{"formula": "Co₂Te₂ClBr", "sg": "Pmm2", "case": "ultrathin sheet, layer count 1", "xc": "PBEsol+SOC", "density of states within about 0.2 eV of the Fermi level [states/eV per atom]": 0.571, "largest spin moment on one atom [μB]": 0.004}
{"formula": "(100)-oriented SnPtTe surface", "sg": "Pca2₁", "case": "13.0 Å thick", "xc": "LDA", "remark": "doubtful: it includes the strain energy of another functional's geometry", "surface energy [J/m²]": 0.97}
{"formula": "Ca₂RbCsH₆", "sg": "Fm3̄m", "xc": "PBEsol", "computed band gap [eV]": 2.96}
{"formula": "(101̄0)-oriented strontium monotelluride surface", "sg": "P6₃/mmc", "case": "8.0 Å thick", "xc": "PBEsol+D3(BJ)", "surface energy [J/m²]": 0.79}
{"formula": "CuPdRbF₅", "sg": "Imma", "case": "point defect V_Pd⁰, 32-atom simulation cell", "xc": "LDA", "density of states within about 0.4 eV of the Fermi level [states/eV per atom]": 0.585, "net spin moment of the cell [μB]": 0.032, "largest spin moment on one atom [μB]": 0.007}
{"formula": "Ni₂IrHf₅", "sg": "Fmmm", "case": "point defect V_Hf⁰ (15-fold site), 32-atom simulation cell", "xc": "PBEsol", "density of states within about 0.4 eV of the Fermi level [states/eV per atom]": 1.004}
{"formula": "(101̄0)-oriented SnCe surface", "sg": "P6₃/mmc", "case": "15.1 Å thick", "xc": "r2SCAN", "density of states within about 0.2 eV of the Fermi level [states/eV per atom]": 2.388}
{"formula": "Sn₄CuAuCo₂", "sg": "P3̄m1", "xc": "SevenNet-0 (machine-learned potential)", "lowest optical phonon at the zone centre (negative if imaginary) [cm⁻¹]": 52.63}
{"formula": "Ti2W5", "sg": "Fmmm", "xc": "PBEsol", "density of states within about 0.4 eV of the Fermi level [states/eV per atom]": 0.830}
{"formula": "(010)-oriented barium monosilicide surface", "sg": "Pnma", "case": "8.1 Å thick", "xc": "MVS", "computed band gap [eV]": 0.00}
{"formula": "Pt₂IrB₂", "sg": "C2/m", "xc": "HSE06", "remark": "doubtful: it includes the strain energy of another functional's geometry", "formation energy [eV per atom]": -0.27}
{"formula": "Fe2Pd2Ni5", "sg": "C2/m", "xc": "r2SCAN", "density of states within about 0.4 eV of the Fermi level [states/eV per atom]": 0.736, "spin polarisation near the Fermi level [%]": -64.16, "shear modulus (Hill average) [GPa]": 79.34, "Young's modulus (Hill average) [GPa]": 209.9, "largest spin moment on one atom [μB]": 3.234, "Poisson's ratio (Hill average)": 0.323}
{"formula": "Nb₂TaHfS₈", "case": "point defect N_S (next to 2 Nb and 1 Ta) in a sheet, 1 of 24 replaced", "xc": "r2SCAN", "density of states within about 0.4 eV of the Fermi level [states/eV per atom]": 0.300}
{"formula": "BiPd₂", "sg": "P6̄2m", "xc": "HSEsol", "density of states within about 0.2 eV of the Fermi level [states/eV per atom]": 0.473}
{"formula": "ScGeSbTe₄", "sg": "Cm", "xc": "rev-vdW-DF2", "hole mass (harmonic mean over directions) [m_e]": 0.189}
{"formula": "Ta2RuFe3", "sg": "P63/mmc", "xc": "r2SCAN", "lattice constant a [Å]": 4.868, "lattice constant c [Å]": 8.164}
{"formula": "TaMg₂N₃", "case": "(100) thin film, t_film ≈ 10 Å, surface ∥ parent {11-20}_hex", "xc": "vdW-DF", "ionization energy [eV]": 4.64}
{"formula": "Ru2Co5Cu5", "sg": "P3m1", "case": "Ni substituting for Cu (site 3 of 5), 20% Ni", "xc": "r2SCAN", "density of states within about 0.4 eV of the Fermi level [states/eV per atom]": 0.779, "spin polarisation near the Fermi level [%]": -26.11, "net spin moment of the cell [μB]": 9.634, "largest spin moment on one atom [μB]": 1.920}
{"formula": "(100)-oriented Fe₂YBSi surface", "sg": "I4mm", "case": "5.6 Å thick", "xc": "HSE06", "work function [eV]": 3.96}
{"formula": "Ga₂Ca₂Sr", "sg": "P4/mbm", "xc": "PBEsol", "formation energy [eV per atom]": -0.34}
{"formula": "Pt₇CaSr₂Si₂", "sg": "C2/m", "case": "point defect V_Si⁰, 36-atom simulation cell", "xc": "HSE06", "density of states within about 0.4 eV of the Fermi level [states/eV per atom]": 0.256}
{"formula": "Mg5Ni", "sg": "P4/mmm", "xc": "r2SCAN", "density of states within about 0.2 eV of the Fermi level [states/eV per atom]": 0.397}
{"formula": "Al₄In₂P₃Sb₃", "sg": "P3m1", "case": "point defect Si_In (next to 3 P and 1 Sb), 1 of 8 replaced", "xc": "PBEsol", "remark": "doubtful: the moment doesn't fit the electron count, so bands are partly filled on this k-mesh", "net spin moment of the cell [μB]": 0.523, "largest spin moment on one atom [μB]": 0.061}
{"formula": "W₄TaSi₁₀", "sg": "I4/mmm", "case": "point defect Ge_Si (site 5 of 5), 5% Ge doping", "xc": "r2SCAN", "density of states within about 0.4 eV of the Fermi level [states/eV per atom]": 0.164}